DFT results

According to ωB97M-V//ωB97X-D3(BJ), the gas-phase dissociation WOF4(OMe2) → WOF4 + Me2O (remark: not checked against measurements) has an energy required to break the bond at T = 0 K of 0.93 eV.
At the CCSD(T)//ωB97X-D3(BJ) level, GaOCl → GaO + Cl (gas phase) (remark: not checked against measurements) shows an energy required to break the bond at T = 0 K of 3.73 eV.
According to PBE0-D3(BJ)//ωB97X-D3(BJ), the gas-phase dissociation HfCl2(NEtMe) → HfCl(NEtMe) + Cl (remark: not checked against measurements; the spin-orbit correction may lower a closed shell slightly too much) has an energy required to break the bond at T = 0 K of 5.25 eV.
According to B2GP-PLYP-D3(BJ)//ωB97X-D3(BJ), SnCl3(NCO) → SnCl2(NCO) + Cl (gas phase) (remark: not checked against measurements) has an energy required to break the bond at T = 0 K of 3.53 eV.
At the ωB97M-V//ωB97X-D3(BJ) level, the gas-phase dissociation BMe2(NH3) → BMe2 + NH3 (remark: not checked against measurements) shows an energy required to break the bond at T = 0 K of 0.78 eV.
According to B2GP-PLYP-D3(BJ)//ωB97X-D3(BJ), the gas-phase dissociation MoCpH2 → MoCpH + H (remark: not checked against measurements; a ground state's spin is unsure) has an energy required to break the bond at T = 0 K of 2.64 eV.
According to ωB97M-V//ωB97X-D3(BJ), the gas-phase dissociation AlMe(NMe2) → Al(NMe2) + CH3 (remark: not checked against measurements) has an energy required to break the bond at T = 0 K of 1.53 eV.
At the ωB97M-V//ωB97X-D3(BJ) level, the gas-phase dissociation Pd(O2CH)2 → Pd(O2CH) + O2CH (remark: not checked against measurements) shows an energy required to break the bond at T = 0 K of 3.27 eV.
According to r2SCAN-D4//ωB97X-D3(BJ), the gas-phase dissociation NiCp → Ni + Cp (remark: not checked against measurements; an electronic state is unsure) has an energy required to break the bond at T = 0 K of 2.75 eV.
According to CCSD(T)//ωB97X-D3(BJ), the gas-phase dissociation SnH2(OMe)2 → SnH(OMe)2 + H (remark: not checked against measurements) has an energy required to break the bond at T = 0 K of 3.13 eV.
At the r2SCAN-D4//ωB97X-D3(BJ) level, the gas-phase dissociation GaMe(OMe)2 → GaMe(OMe) + OCH3 (remark: not checked against measurements) shows an energy required to break the bond at T = 0 K of 3.60 eV.
At the ωB97M-V//ωB97X-D3(BJ) level, the gas-phase dissociation SeH(OEt) → SeH + OEt (remark: not checked against measurements; a structure keeps a stray imaginary mode) shows an energy required to break the bond at T = 0 K of 2.06 eV.